DFT results

Within DFT-PBE, a substitutional arsenic impurity at the silicon site (As$_{\mathrm{Si}}$) (next to 4 Si) in Ge$_{2}$Si$_{5}$C (space group I$\bar{4}$, No. 82) (substituted fraction x = 1/20) (remark: doubtful) is found to have an energy of substitution of 0.20 eV.